Relaxed structures from a DFT study of the Si adatom on Si-terminated MnP-type PdSi(001)

They can include metastable forms and reference structures, such as a clean host or a free molecule. Learned potentials proposed many of the starting structures, and made any amorphous part.

A slab (Pd72Si85), relaxed in r2SCAN with the first 72 atoms held:
157
Lattice="10.3501 -11.1664 0 10.3501 11.1664 0 0 0 24" pbc="T T F"
Si 7.763 -6.566 6.5
Si 11.213 -6.566 6.5
Si 4.313 -0.982 6.5
Si 7.763 -0.982 6.5
Si 11.213 -0.982 6.5
Si 14.663 -0.982 6.5
Si 18.113 -0.982 6.5
Si 4.313 4.601 6.5
Si 7.763 4.601 6.5
Si 11.213 4.601 6.5
Si 14.663 4.601 6.5
Si 11.213 10.184 6.5
Pd 9.488 -8.358 7.228
Pd 12.938 -8.358 7.228
Pd 2.587 -2.775 7.228
Pd 6.038 -2.775 7.228
Pd 9.488 -2.775 7.228
Pd 12.938 -2.775 7.228
Pd 16.388 -2.775 7.228
Pd 6.038 2.808 7.228
Pd 9.488 2.808 7.228
Pd 12.938 2.808 7.228
Pd 16.388 2.808 7.228
Pd 9.488 8.391 7.228
Pd 6.038 -5.567 7.951
Pd 9.488 -5.567 7.951
Pd 12.938 -5.567 7.951
Pd 2.587 0.016 7.951
Pd 6.038 0.016 7.951
Pd 9.488 0.016 7.951
Pd 12.938 0.017 7.951
Pd 16.388 0.017 7.951
Pd 19.838 0.017 7.951
Pd 6.038 5.6 7.951
Pd 9.488 5.6 7.951
Pd 12.938 5.6 7.951
Si 11.213 -9.357 8.679
Si 4.313 -3.774 8.679
Si 7.763 -3.774 8.679
Si 11.213 -3.774 8.679
Si 14.663 -3.774 8.679
Si 4.313 1.809 8.679
Si 7.763 1.809 8.679
Si 11.213 1.809 8.679
Si 14.663 1.809 8.679
Si 18.113 1.809 8.679
Si 7.763 7.393 8.679
Si 11.213 7.393 8.679
Si 9.488 -7.393 9.565
Si 12.938 -7.393 9.565
Si 2.587 -1.809 9.565
Si 6.038 -1.809 9.565
Si 9.488 -1.809 9.565
Si 12.938 -1.809 9.565
Si 16.388 -1.809 9.565
Si 6.038 3.774 9.565
Si 9.488 3.774 9.565
Si 12.938 3.774 9.565
Si 16.388 3.774 9.565
Si 9.488 9.357 9.565
Pd 7.763 -5.6 10.294
Pd 11.213 -5.6 10.294
Pd 14.663 -5.6 10.294
Pd 0.863 -0.016 10.294
Pd 4.313 -0.017 10.294
Pd 7.763 -0.016 10.294
Pd 11.213 -0.017 10.294
Pd 14.663 -0.017 10.294
Pd 18.113 -0.017 10.294
Pd 7.763 5.567 10.294
Pd 11.213 5.567 10.294
Pd 14.663 5.567 10.294
Pd 4.331 -2.793 10.926
Pd 11.22 -2.798 10.947
Pd 14.636 -2.846 10.942
Pd 11.229 8.333 10.931
Pd 7.77 8.359 10.948
Pd 7.741 -2.832 10.974
Pd 4.307 2.77 10.98
Pd 7.745 2.791 11.019
Pd 11.225 2.775 11.001
Pd 14.677 2.773 11.029
Pd 18.105 2.769 10.975
Pd 11.191 -8.381 11.054
Si 6.002 -4.59 11.745
Si 16.417 -4.616 11.728
Si 9.503 1.006 11.749
Si 9.488 6.556 11.727
Si 9.476 -10.211 11.823
Si 12.909 -4.675 11.8
Si 9.531 -4.646 11.758
Si 12.916 0.936 11.833
Si 2.589 0.974 11.799
Si 6.032 0.978 11.783
Si 16.398 0.958 11.8
Si 12.941 6.519 11.764
Si 7.774 -6.507 12.649
Si 7.727 -1.053 12.57
Si 14.571 -1.099 12.574
Si 4.448 4.635 12.622
Si 11.294 10.108 12.559
Si 18.14 -1.021 12.736
Si 4.35 -0.882 12.747
Si 11.166 4.573 12.713
Si 14.639 4.559 12.717
Si 11.296 -6.658 12.826
Si 11.212 -0.938 12.759
Si 7.837 4.535 12.755
Pd 2.687 -2.708 13.138
Pd 9.544 -2.764 13.203
Pd 12.839 -2.772 13.23
Pd 16.364 -2.727 13.17
Pd 9.533 8.457 13.186
Pd 5.931 -2.699 13.256
Pd 5.878 2.837 13.339
Pd 9.528 2.81 13.333
Pd 12.892 2.801 13.348
Pd 16.541 2.843 13.34
Pd 9.181 -8.386 13.393
Pd 2.681 2.781 13.383
Pd 9.328 -0.017 14.027
Pd 9.517 5.776 14.01
Pd 13.262 -5.601 14.14
Pd 5.991 -5.443 14.113
Pd 16.172 -0.129 14.121
Pd 12.837 5.596 14.1
Pd 6.283 5.809 14.122
Pd 9.595 -5.501 14.178
Pd 13.082 -0.134 14.225
Pd 20.122 -0.115 14.172
Pd 2.455 -0.017 14.182
Pd 6.332 0.125 14.178
Si 7.76 -3.804 14.604
Si 11.127 -9.303 14.702
Si 14.715 1.746 14.66
Si 14.563 -3.677 14.917
Si 11.524 7.469 14.942
Si 7.801 7.589 14.945
Si 4.332 1.236 14.982
Si 7.737 2.013 14.968
Si 18.14 0.658 15.158
Si 10.668 -3.569 15.309
Si 4.154 3.601 15.321
Si 5.04 -3.509 15.499
Si 2.992 -2.189 15.478
Si 10.039 1.782 15.484
Si 12.702 -2.331 15.63
Si 16.33 -2.217 15.582
Si 9.058 -1.867 15.612
Si 15.905 3.838 15.568
Si 6.465 3.951 15.622
Si 9.706 8.852 15.594
Si 7.719 -8.3 15.729
Si 9.914 -7.426 15.664
Si 6.657 -1.817 15.666
Si 12.378 1.702 15.721
Si 13.466 3.78 15.7

A slab (Pd72Si85), relaxed in r2SCAN with the first 72 atoms held:
157
Lattice="10.3501 -11.1664 0 10.3501 11.1664 0 0 0 24" pbc="T T F"
Si 7.763 -6.566 6.5
Si 11.213 -6.566 6.5
Si 4.313 -0.982 6.5
Si 7.763 -0.982 6.5
Si 11.213 -0.982 6.5
Si 14.663 -0.982 6.5
Si 18.113 -0.982 6.5
Si 4.313 4.601 6.5
Si 7.763 4.601 6.5
Si 11.213 4.601 6.5
Si 14.663 4.601 6.5
Si 11.213 10.184 6.5
Pd 9.488 -8.358 7.228
Pd 12.938 -8.358 7.228
Pd 2.587 -2.775 7.228
Pd 6.038 -2.775 7.228
Pd 9.488 -2.775 7.228
Pd 12.938 -2.775 7.228
Pd 16.388 -2.775 7.228
Pd 6.038 2.808 7.228
Pd 9.488 2.808 7.228
Pd 12.938 2.808 7.228
Pd 16.388 2.808 7.228
Pd 9.488 8.391 7.228
Pd 6.038 -5.567 7.951
Pd 9.488 -5.567 7.951
Pd 12.938 -5.567 7.951
Pd 2.587 0.016 7.951
Pd 6.038 0.016 7.951
Pd 9.488 0.016 7.951
Pd 12.938 0.017 7.951
Pd 16.388 0.017 7.951
Pd 19.838 0.017 7.951
Pd 6.038 5.6 7.951
Pd 9.488 5.6 7.951
Pd 12.938 5.6 7.951
Si 11.213 -9.357 8.679
Si 4.313 -3.774 8.679
Si 7.763 -3.774 8.679
Si 11.213 -3.774 8.679
Si 14.663 -3.774 8.679
Si 4.313 1.809 8.679
Si 7.763 1.809 8.679
Si 11.213 1.809 8.679
Si 14.663 1.809 8.679
Si 18.113 1.809 8.679
Si 7.763 7.393 8.679
Si 11.213 7.393 8.679
Si 9.488 -7.393 9.565
Si 12.938 -7.393 9.565
Si 2.587 -1.809 9.565
Si 6.038 -1.809 9.565
Si 9.488 -1.809 9.565
Si 12.938 -1.809 9.565
Si 16.388 -1.809 9.565
Si 6.038 3.774 9.565
Si 9.488 3.774 9.565
Si 12.938 3.774 9.565
Si 16.388 3.774 9.565
Si 9.488 9.357 9.565
Pd 7.763 -5.6 10.294
Pd 11.213 -5.6 10.294
Pd 14.663 -5.6 10.294
Pd 0.863 -0.016 10.294
Pd 4.313 -0.017 10.294
Pd 7.763 -0.016 10.294
Pd 11.213 -0.017 10.294
Pd 14.663 -0.017 10.294
Pd 18.113 -0.017 10.294
Pd 7.763 5.567 10.294
Pd 11.213 5.567 10.294
Pd 14.663 5.567 10.294
Pd 4.3 -2.8 10.941
Pd 7.765 -2.825 10.944
Pd 7.774 8.326 10.923
Pd 11.235 -8.391 10.985
Pd 11.234 -2.806 10.984
Pd 14.647 -2.794 10.956
Pd 4.289 2.782 10.985
Pd 7.775 2.753 11.005
Pd 14.719 2.768 11.017
Pd 18.061 2.786 10.965
Pd 11.227 8.329 10.951
Pd 11.202 2.789 11.066
Si 2.59 1.012 11.741
Si 9.495 6.505 11.737
Si 9.474 -10.208 11.766
Si 6.043 -4.661 11.761
Si 9.471 -4.626 11.754
Si 12.973 -4.61 11.806
Si 6.036 0.873 11.848
Si 9.479 1.011 11.782
Si 12.961 0.994 11.765
Si 6.029 6.502 11.774
Si 12.913 6.577 11.767
Si 16.417 0.957 11.859
Si 18.162 -1.066 12.607
Si 7.785 -1.045 12.603
Si 14.51 4.65 12.598
Si 11.103 10.09 12.583
Si 11.226 -6.603 12.657
Si 7.65 -6.499 12.731
Si 11.162 -0.999 12.656
Si 14.699 -0.943 12.725
Si 7.742 4.475 12.723
Si 14.625 -6.542 12.753
Si 4.36 -0.952 12.751
Si 11.1 4.537 12.817
Pd 16.412 -2.74 13.143
Pd 9.404 -8.264 13.158
Pd 6.022 -2.778 13.171
Pd 9.464 -2.768 13.232
Pd 2.665 -2.673 13.239
Pd 5.956 2.813 13.218
Pd 9.469 8.388 13.201
Pd 12.995 -2.688 13.266
Pd 13.089 2.862 13.312
Pd 12.976 -8.328 13.376
Pd 16.656 2.715 13.503
Pd 9.409 2.753 13.501
Pd 2.328 0.028 13.953
Pd 9.297 5.695 14.008
Pd 5.724 -5.598 14.094
Pd 9.486 -5.536 14.125
Pd 9.419 -0.034 14.073
Pd 12.821 0.116 14.115
Pd 6.138 5.567 14.113
Pd 12.79 -5.534 14.217
Pd 19.801 -0.189 14.203
Pd 16.564 -0.123 14.209
Pd 12.716 5.832 14.164
Pd 6.261 -0.2 14.274
Si 11.002 -9.488 14.632
Si 11.202 -3.761 14.707
Si 14.782 1.288 14.908
Si 11.427 1.99 14.943
Si 4.508 -3.66 14.99
Si 18.461 1.708 14.966
Si 7.321 1.884 15.019
Si 7.585 7.387 14.951
Si 11.434 7.73 15.033
Si 14.921 3.615 15.211
Si 8.637 -3.665 15.476
Si 13.894 -3.594 15.503
Si 6.548 -2.453 15.495
Si 16.02 -2.377 15.463
Si 4.233 0.07 15.526
Si 9.64 -7.59 15.596
Si 12.417 -1.768 15.648
Si 5.793 3.642 15.615
Si 9.394 8.824 15.6
Si 12.139 -7.536 15.667
Si 2.943 -2.005 15.667
Si 10.03 -1.795 15.702
Si 3.776 2.373 15.672
Si 12.648 3.956 15.657
Si 9.398 1.687 15.969

A slab (Pd72Si85), relaxed in r2SCAN with the first 72 atoms held:
157
Lattice="10.3501 -11.1664 0 10.3501 11.1664 0 0 0 24" pbc="T T F"
Si 7.763 -6.566 6.5
Si 11.213 -6.566 6.5
Si 4.313 -0.982 6.5
Si 7.763 -0.982 6.5
Si 11.213 -0.982 6.5
Si 14.663 -0.982 6.5
Si 18.113 -0.982 6.5
Si 4.313 4.601 6.5
Si 7.763 4.601 6.5
Si 11.213 4.601 6.5
Si 14.663 4.601 6.5
Si 11.213 10.184 6.5
Pd 9.488 -8.358 7.228
Pd 12.938 -8.358 7.228
Pd 2.587 -2.775 7.228
Pd 6.038 -2.775 7.228
Pd 9.488 -2.775 7.228
Pd 12.938 -2.775 7.228
Pd 16.388 -2.775 7.228
Pd 6.038 2.808 7.228
Pd 9.488 2.808 7.228
Pd 12.938 2.808 7.228
Pd 16.388 2.808 7.228
Pd 9.488 8.391 7.228
Pd 6.038 -5.567 7.951
Pd 9.488 -5.567 7.951
Pd 12.938 -5.567 7.951
Pd 2.587 0.016 7.951
Pd 6.038 0.016 7.951
Pd 9.488 0.016 7.951
Pd 12.938 0.017 7.951
Pd 16.388 0.017 7.951
Pd 19.838 0.017 7.951
Pd 6.038 5.6 7.951
Pd 9.488 5.6 7.951
Pd 12.938 5.6 7.951
Si 11.213 -9.357 8.679
Si 4.313 -3.774 8.679
Si 7.763 -3.774 8.679
Si 11.213 -3.774 8.679
Si 14.663 -3.774 8.679
Si 4.313 1.809 8.679
Si 7.763 1.809 8.679
Si 11.213 1.809 8.679
Si 14.663 1.809 8.679
Si 18.113 1.809 8.679
Si 7.763 7.393 8.679
Si 11.213 7.393 8.679
Si 9.488 -7.393 9.565
Si 12.938 -7.393 9.565
Si 2.587 -1.809 9.565
Si 6.038 -1.809 9.565
Si 9.488 -1.809 9.565
Si 12.938 -1.809 9.565
Si 16.388 -1.809 9.565
Si 6.038 3.774 9.565
Si 9.488 3.774 9.565
Si 12.938 3.774 9.565
Si 16.388 3.774 9.565
Si 9.488 9.357 9.565
Pd 7.763 -5.6 10.294
Pd 11.213 -5.6 10.294
Pd 14.663 -5.6 10.294
Pd 0.863 -0.016 10.294
Pd 4.313 -0.017 10.294
Pd 7.763 -0.016 10.294
Pd 11.213 -0.017 10.294
Pd 14.663 -0.017 10.294
Pd 18.113 -0.017 10.294
Pd 7.763 5.567 10.294
Pd 11.213 5.567 10.294
Pd 14.663 5.567 10.294
Pd 11.219 -8.378 10.945
Pd 4.352 -2.848 10.945
Pd 14.681 -2.81 10.915
Pd 11.202 8.364 10.931
Pd 7.756 -2.807 10.957
Pd 11.2 -2.836 10.97
Pd 4.319 2.781 11.035
Pd 7.778 2.765 11.008
Pd 14.647 2.773 10.982
Pd 18.116 2.781 11.021
Pd 7.768 8.334 10.963
Pd 11.187 2.777 11.069
Si 9.502 -10.163 11.745
Si 12.926 6.538 11.716
Si 6.049 -4.651 11.811
Si 9.482 -4.652 11.786
Si 12.955 -4.646 11.783
Si 16.361 -4.623 11.761
Si 2.579 0.904 11.827
Si 12.931 0.94 11.812
Si 6.032 1.002 11.77
Si 9.499 1.001 11.791
Si 16.377 0.964 11.785
Si 9.507 6.579 11.762
Si 4.352 -1.07 12.545
Si 11.206 -1.102 12.618
Si 18.069 -1.088 12.576
Si 7.747 4.671 12.621
Si 11.265 -6.463 12.718
Si 7.756 -0.928 12.703
Si 14.648 -0.929 12.741
Si 11.038 4.58 12.704
Si 14.573 4.651 12.652
Si 7.728 -6.694 12.78
Si 0.939 -0.942 12.757
Si 4.346 4.456 12.782
Pd 2.588 -2.763 13.147
Pd 9.391 -2.767 13.247
Pd 6.107 -2.715 13.247
Pd 13.046 -2.716 13.161
Pd 16.3 -2.7 13.194
Pd 9.615 8.488 13.249
Pd 12.727 -8.396 13.283
Pd 9.715 -8.318 13.283
Pd 13.06 2.805 13.334
Pd 16.268 2.794 13.336
Pd 6.183 2.793 13.435
Pd 9.377 2.853 13.439
Pd 19.589 0.026 14.003
Pd 13.164 -5.551 14.149
Pd 9.643 0.011 14.1
Pd 12.662 5.646 14.051
Pd 6 5.682 14.065
Pd 9.327 5.831 14.148
Pd 5.905 -5.583 14.197
Pd 9.4 -5.558 14.194
Pd 2.908 -0.188 14.23
Pd 5.82 0.045 14.154
Pd 12.681 -0.042 14.21
Pd 16.569 -0.016 14.175
Si 18.143 1.898 14.635
Si 4.2 1.886 14.7
Si 7.71 -3.884 14.805
Si 7.667 1.315 14.814
Si 14.638 1.249 14.945
Si 11.275 1.886 14.93
Si 11.419 7.533 14.948
Si 14.583 -3.681 14.996
Si 7.726 4.115 15.139
Si 8.036 7.788 15.064
Si 14.845 3.646 15.23
Si 10.507 -3.639 15.366
Si 0.88 0.132 15.432
Si 11.154 -8.681 15.51
Si 5.166 -3.626 15.478
Si 3.083 -2.416 15.487
Si 12.578 -2.354 15.469
Si 9.096 -7.548 15.64
Si 13.237 -7.537 15.646
Si 16.395 -2.182 15.575
Si 8.98 -1.867 15.652
Si 6.571 -1.764 15.654
Si 12.542 3.847 15.666
Si 9.89 9.242 15.669
Si 9.197 2.442 16.112

A slab (Pd72Si85), relaxed in r2SCAN with the first 72 atoms held:
157
Lattice="10.3501 -11.1664 0 10.3501 11.1664 0 0 0 24" pbc="T T F"
Si 7.763 -6.566 6.5
Si 11.213 -6.566 6.5
Si 4.313 -0.982 6.5
Si 7.763 -0.982 6.5
Si 11.213 -0.982 6.5
Si 14.663 -0.982 6.5
Si 18.113 -0.982 6.5
Si 4.313 4.601 6.5
Si 7.763 4.601 6.5
Si 11.213 4.601 6.5
Si 14.663 4.601 6.5
Si 11.213 10.184 6.5
Pd 9.488 -8.358 7.228
Pd 12.938 -8.358 7.228
Pd 2.587 -2.775 7.228
Pd 6.038 -2.775 7.228
Pd 9.488 -2.775 7.228
Pd 12.938 -2.775 7.228
Pd 16.388 -2.775 7.228
Pd 6.038 2.808 7.228
Pd 9.488 2.808 7.228
Pd 12.938 2.808 7.228
Pd 16.388 2.808 7.228
Pd 9.488 8.391 7.228
Pd 6.038 -5.567 7.951
Pd 9.488 -5.567 7.951
Pd 12.938 -5.567 7.951
Pd 2.587 0.016 7.951
Pd 6.038 0.016 7.951
Pd 9.488 0.016 7.951
Pd 12.938 0.017 7.951
Pd 16.388 0.017 7.951
Pd 19.838 0.017 7.951
Pd 6.038 5.6 7.951
Pd 9.488 5.6 7.951
Pd 12.938 5.6 7.951
Si 11.213 -9.357 8.679
Si 4.313 -3.774 8.679
Si 7.763 -3.774 8.679
Si 11.213 -3.774 8.679
Si 14.663 -3.774 8.679
Si 4.313 1.809 8.679
Si 7.763 1.809 8.679
Si 11.213 1.809 8.679
Si 14.663 1.809 8.679
Si 18.113 1.809 8.679
Si 7.763 7.393 8.679
Si 11.213 7.393 8.679
Si 9.488 -7.393 9.565
Si 12.938 -7.393 9.565
Si 2.587 -1.809 9.565
Si 6.038 -1.809 9.565
Si 9.488 -1.809 9.565
Si 12.938 -1.809 9.565
Si 16.388 -1.809 9.565
Si 6.038 3.774 9.565
Si 9.488 3.774 9.565
Si 12.938 3.774 9.565
Si 16.388 3.774 9.565
Si 9.488 9.357 9.565
Pd 7.763 -5.6 10.294
Pd 11.213 -5.6 10.294
Pd 14.663 -5.6 10.294
Pd 0.863 -0.016 10.294
Pd 4.313 -0.017 10.294
Pd 7.763 -0.016 10.294
Pd 11.213 -0.017 10.294
Pd 14.663 -0.017 10.294
Pd 18.113 -0.017 10.294
Pd 7.763 5.567 10.294
Pd 11.213 5.567 10.294
Pd 14.663 5.567 10.294
Pd 4.326 -2.793 10.948
Pd 4.299 2.771 10.95
Pd 11.186 -8.391 11.046
Pd 7.742 -2.825 10.952
Pd 11.244 -2.8 10.985
Pd 14.706 -2.835 11.027
Pd 7.762 2.774 11.012
Pd 11.233 2.759 10.972
Pd 18.107 2.758 11.008
Pd 11.158 8.329 10.971
Pd 7.741 8.353 10.957
Pd 14.654 2.787 11.062
Si 6.014 -4.575 11.75
Si 9.505 -4.634 11.73
Si 6.026 0.99 11.744
Si 16.383 1.074 11.696
Si 12.964 6.562 11.704
Si 9.489 -10.201 11.799
Si 12.935 -4.609 11.798
Si 2.58 0.922 11.811
Si 9.518 0.94 11.794
Si 12.931 0.937 11.815
Si 6.065 6.496 11.805
Si 9.458 6.503 11.791
Si 7.796 -1.037 12.548
Si 7.71 -6.51 12.574
Si 14.61 -6.532 12.645
Si 14.649 -1.08 12.616
Si 11.35 4.625 12.597
Si 11.098 10.064 12.6
Si 4.272 -0.908 12.741
Si 18.041 -0.923 12.689
Si 14.765 4.623 12.709
Si 11.132 -6.673 12.79
Si 11.286 -0.967 12.804
Si 7.814 4.473 12.781
Pd 2.625 -2.74 13.172
Pd 9.48 -2.735 13.169
Pd 5.951 -2.671 13.258
Pd 2.751 2.779 13.283
Pd 5.835 2.828 13.28
Pd 9.611 2.776 13.328
Pd 12.792 2.825 13.337
Pd 9.32 8.358 13.318
Pd 9.353 -8.393 13.442
Pd 16.665 -2.873 13.422
Pd 12.942 -2.796 13.389
Pd 16.451 2.944 13.427
Pd 6.288 0.021 14.023
Pd 16.131 0.24 13.973
Pd 12.833 -5.591 14.15
Pd 9.343 -5.456 14.067
Pd 6.191 -5.325 14.127
Pd 9.72 5.543 14.136
Pd 13.136 5.78 14.085
Pd 2.26 -0.129 14.181
Pd 19.911 -0.057 14.174
Pd 9.36 -0.046 14.173
Pd 13.239 0.067 14.227
Pd 6.05 5.526 14.188
Si 7.758 1.879 14.643
Si 11.263 -9.322 14.727
Si 11.174 7.411 14.665
Si 14.722 -3.909 14.813
Si 11.141 -3.824 14.755
Si 18.164 1.371 14.809
Si 7.696 -3.404 14.946
Si 4.225 -3.594 14.994
Si 11.232 1.228 14.996
Si 14.556 2.057 14.974
Si 7.895 6.904 15.031
Si 7.794 -7.076 15.127
Si 10.975 3.592 15.291
Si 18.452 -1.946 15.445
Si 16.105 -1.584 15.485
Si 4.299 0.036 15.473
Si 4.327 2.386 15.515
Si 12.625 -7.58 15.639
Si 2.34 -2.206 15.624
Si 9.652 -2.142 15.589
Si 6.373 3.541 15.643
Si 5.816 -1.927 15.705
Si 13.247 3.97 15.653
Si 13.8 -1.985 15.866
Si 16.651 2.499 16.122

A slab (Pd72Si85), relaxed in r2SCAN with the first 72 atoms held:
157
Lattice="10.3501 -11.1664 0 10.3501 11.1664 0 0 0 24" pbc="T T F"
Si 7.763 -6.566 6.5
Si 11.213 -6.566 6.5
Si 4.313 -0.982 6.5
Si 7.763 -0.982 6.5
Si 11.213 -0.982 6.5
Si 14.663 -0.982 6.5
Si 18.113 -0.982 6.5
Si 4.313 4.601 6.5
Si 7.763 4.601 6.5
Si 11.213 4.601 6.5
Si 14.663 4.601 6.5
Si 11.213 10.184 6.5
Pd 9.488 -8.358 7.228
Pd 12.938 -8.358 7.228
Pd 2.587 -2.775 7.228
Pd 6.038 -2.775 7.228
Pd 9.488 -2.775 7.228
Pd 12.938 -2.775 7.228
Pd 16.388 -2.775 7.228
Pd 6.038 2.808 7.228
Pd 9.488 2.808 7.228
Pd 12.938 2.808 7.228
Pd 16.388 2.808 7.228
Pd 9.488 8.391 7.228
Pd 6.038 -5.567 7.951
Pd 9.488 -5.567 7.951
Pd 12.938 -5.567 7.951
Pd 2.587 0.016 7.951
Pd 6.038 0.016 7.951
Pd 9.488 0.016 7.951
Pd 12.938 0.017 7.951
Pd 16.388 0.017 7.951
Pd 19.838 0.017 7.951
Pd 6.038 5.6 7.951
Pd 9.488 5.6 7.951
Pd 12.938 5.6 7.951
Si 11.213 -9.357 8.679
Si 4.313 -3.774 8.679
Si 7.763 -3.774 8.679
Si 11.213 -3.774 8.679
Si 14.663 -3.774 8.679
Si 4.313 1.809 8.679
Si 7.763 1.809 8.679
Si 11.213 1.809 8.679
Si 14.663 1.809 8.679
Si 18.113 1.809 8.679
Si 7.763 7.393 8.679
Si 11.213 7.393 8.679
Si 9.488 -7.393 9.565
Si 12.938 -7.393 9.565
Si 2.587 -1.809 9.565
Si 6.038 -1.809 9.565
Si 9.488 -1.809 9.565
Si 12.938 -1.809 9.565
Si 16.388 -1.809 9.565
Si 6.038 3.774 9.565
Si 9.488 3.774 9.565
Si 12.938 3.774 9.565
Si 16.388 3.774 9.565
Si 9.488 9.357 9.565
Pd 7.763 -5.6 10.294
Pd 11.213 -5.6 10.294
Pd 14.663 -5.6 10.294
Pd 0.863 -0.016 10.294
Pd 4.313 -0.017 10.294
Pd 7.763 -0.016 10.294
Pd 11.213 -0.017 10.294
Pd 14.663 -0.017 10.294
Pd 18.113 -0.017 10.294
Pd 7.763 5.567 10.294
Pd 11.213 5.567 10.294
Pd 14.663 5.567 10.294
Pd 4.328 -2.797 10.934
Pd 11.193 -2.812 10.92
Pd 11.173 8.333 10.941
Pd 11.223 -8.383 11.022
Pd 7.755 -2.83 10.97
Pd 14.681 -2.841 10.969
Pd 4.306 2.787 10.95
Pd 7.768 2.782 11.028
Pd 11.244 2.765 10.983
Pd 18.087 2.759 10.989
Pd 7.781 8.357 10.958
Pd 14.668 2.776 11.065
Si 12.937 6.586 11.674
Si 9.48 -10.172 11.771
Si 12.92 -4.659 11.787
Si 6.024 -4.596 11.778
Si 9.508 -4.625 11.764
Si 2.591 0.921 11.819
Si 12.945 0.93 11.821
Si 6.028 0.997 11.751
Si 9.509 0.973 11.795
Si 16.372 0.994 11.795
Si 6.049 6.513 11.787
Si 9.478 6.495 11.823
Si 7.779 -6.536 12.605
Si 7.814 -1.095 12.595
Si 14.686 -1.117 12.621
Si 11.318 4.634 12.633
Si 11.138 10.127 12.559
Si 14.62 -6.472 12.717
Si 11.227 -0.948 12.716
Si 18.168 -0.947 12.686
Si 14.814 4.618 12.677
Si 11.142 -6.693 12.794
Si 4.252 -0.931 12.761
Si 7.842 4.449 12.828
Pd 2.572 -2.712 13.129
Pd 9.575 -2.714 13.21
Pd 12.839 -2.735 13.158
Pd 9.457 8.432 13.248
Pd 9.364 -8.349 13.348
Pd 16.505 -2.775 13.252
Pd 5.895 -2.706 13.28
Pd 2.789 2.779 13.292
Pd 5.827 2.844 13.283
Pd 9.672 2.794 13.365
Pd 12.843 2.781 13.386
Pd 16.448 2.859 13.413
Pd 6.303 0.029 14.008
Pd 13.139 5.726 13.983
Pd 9.394 -5.485 14.091
Pd 16.305 -0.036 14.088
Pd 12.709 -5.568 14.155
Pd 6.274 -5.434 14.152
Pd 2.255 -0.126 14.204
Pd 13.155 -0.099 14.209
Pd 9.348 -0.011 14.176
Pd 19.993 0.099 14.168
Pd 6.135 5.611 14.194
Pd 9.722 5.578 14.224
Si 7.769 1.911 14.638
Si 11.267 -9.245 14.692
Si 7.871 7.251 14.805
Si 14.704 1.638 14.88
Si 11.304 -3.7 15.007
Si 3.995 -3.582 15.008
Si 7.579 -3.408 14.953
Si 11.263 1.299 14.965
Si 18.115 1.444 14.962
Si 7.783 -7.292 15.208
Si 11.168 3.686 15.338
Si 15.357 -3.644 15.351
Si 4.306 0.094 15.423
Si 13.286 -2.376 15.475
Si 4.374 2.454 15.496
Si 13.545 3.989 15.52
Si 10.358 7.568 15.513
Si 12.395 8.853 15.469
Si 12.64 -7.555 15.648
Si 9.504 -2.187 15.6
Si 16.912 -1.899 15.648
Si 6.425 3.613 15.634
Si 5.652 -1.999 15.704
Si 8.947 9.418 15.663
Si 15.769 3.316 16.083
